{"formula": "ZrO2", "sg": "Pca21", "case": "+3% biaxial strain in the (010) plane", "xc": "r²SCAN", "effective mass of electrons [m₀]": 1.31}
{"formula": "C18H12N4", "sg": "P-1", "case": "under 0.5 GPa", "xc": "HSE06+D3", "effective mass of electrons [m₀]": 1.43}
{"formula": "Zn2HgS2Te", "sg": "Cm", "case": "constrained to the Cd2HgS2Te lattice", "xc": "WC", "remark": "doubtful: the gap is so narrow that the bands may be inverted", "effective mass of electrons [m₀]": 0.05}
{"formula": "BeTe", "sg": "F-43m", "case": "+2.4% [110] uniaxial strain, lateral dimensions fixed", "xc": "WC", "effective mass of electrons [m₀]": 0.36}
{"formula": "C2H6Hg2O6S2", "sg": "C2/c", "case": "under 4.5 GPa", "xc": "LDA", "effective mass of electrons [m₀]": 0.62}
{"formula": "C14H14N4O4", "sg": "P-1", "case": "(001) plane strained biaxially by -1.5%", "xc": "rVV10", "remark": "doubtful", "effective mass of electrons [m₀]": 4.47}
{"formula": "vacancy-ordered double perovskite Rb2SeBr6", "case": "+2.4% [111] uniaxial strain, lateral dimensions fixed", "xc": "r²SCAN", "remark": "doubtful", "effective mass of electrons [m₀]": 0.41}
{"formula": "Pb2HgZn2Te5", "sg": "R3m", "case": "on the lattice of Cd2HgZn2Te5", "xc": "AK13", "effective mass of electrons [m₀]": 0.20}
{"formula": "SiP2O7", "sg": "P63/m", "xc": "WC", "effective mass of electrons [m₀]": 0.68}
{"formula": "SrPbH2O2ClBr", "sg": "P3m1", "case": "+1.6% [11-20] uniaxial strain, lateral dimensions fixed", "xc": "r²SCAN", "effective mass of electrons [m₀]": 0.52}
{"formula": "stillwellite-type PbBPO5", "xc": "PBEsol", "effective mass of electrons [m₀]": 0.78}
{"formula": "Sr3TiSnO7", "sg": "I4mm", "xc": "HSEsol", "effective mass of electrons [m₀]": 0.63}
{"formula": "GeSe2", "sg": "I-42d", "case": "under 4 GPa", "xc": "mBJ", "effective mass of electrons [m₀]": 0.46}
{"formula": "2H-SnS2", "sg": "P-3m1", "case": "+3.6% shear strain between [1-100] and [11-20]", "xc": "GLLB-SC", "effective mass of electrons [m₀]": 0.49}
{"formula": "C4H5N3O2", "sg": "P1", "case": "uniaxial strain ε = +1.5% along [100]", "xc": "r2SCAN+rVV10", "remark": "doubtful", "effective mass of electrons [m₀]": 2.44}
{"formula": "C12H24N2Te2", "sg": "P-1", "xc": "rVV10", "effective mass of electrons [m₀]": 2.79}
{"formula": "AtBr2Cl", "sg": "Cmc21", "xc": "r2SCAN+D3(BJ)", "effective mass of electrons [m₀]": 0.80}
{"formula": "Cu3Al2GaSe6", "sg": "C2", "xc": "r2SCAN+D3(BJ)-ATM", "effective mass of electrons [m₀]": 0.23}
{"formula": "C12H16CdN2S8", "sg": "C2/m", "case": "-0.8% biaxial strain in the (010) plane", "xc": "HSE06+D3(BJ)", "remark": "doubtful", "effective mass of electrons [m₀]": 1.53}
{"formula": "Mg2Pb3S3Se2", "sg": "Imm2", "case": "at 6 GPa", "xc": "PBEsol", "effective mass of electrons [m₀]": 0.24}
{"formula": "γ-TeO2", "sg": "P212121", "case": "uniaxial strain ε = +2% along [001]", "xc": "mBJ", "effective mass of electrons [m₀]": 0.84}
{"formula": "C4H8CuN2O4", "sg": "P21/c", "case": "under 2 GPa", "xc": "r2SCAN+D3(BJ)", "remark": "doubtful", "effective mass of electrons [m₀]": 4.60}
{"formula": "ScSb3Se4Te2", "case": "sheet, ε_yy = +3%, other strain components zero, y in-plane and ⊥ shortest lattice vector", "xc": "r²SCAN", "effective mass of electrons [m₀]": 0.21}
{"formula": "ordered W0.5Mo0.5O3", "sg": "R3m", "case": "(0001) plane strained biaxially by -1.5%", "xc": "r²SCAN", "effective mass of electrons [m₀]": 0.77}
{"formula": "Ca2Ti2SnO8", "sg": "C2/m", "case": "uniaxial strain ε = +3% along [001]", "xc": "LDA", "remark": "doubtful", "effective mass of electrons [m₀]": 2.05}
{"formula": "CoAlCl6", "sg": "C2/c", "xc": "optB88-vdW", "remark": "doubtful", "effective mass of electrons [m₀]": 3.70}
{"formula": "NaLiTlPO4", "sg": "I-4", "xc": "LDA", "effective mass of electrons [m₀]": 0.69}
{"formula": "CClN", "sg": "Pmmn", "case": "at 1.5 GPa", "xc": "PBEsol+D3(BJ)", "effective mass of electrons [m₀]": 0.79}
{"formula": "MgCdZn2O4", "sg": "I-4m2", "xc": "PBEsol", "remark": "doubtful: the gap is so narrow that the bands may be inverted", "effective mass of electrons [m₀]": 0.19}
{"formula": "SrO2", "sg": "I4/mmm", "case": "under 6 GPa", "xc": "PBEsol", "effective mass of electrons [m₀]": 0.57}
{"formula": "Ga2ScAlO6", "sg": "C2/m", "xc": "HSE06", "effective mass of electrons [m₀]": 0.37}
{"formula": "RbAsF4", "sg": "C2", "xc": "r²SCAN", "effective mass of electrons [m₀]": 1.56}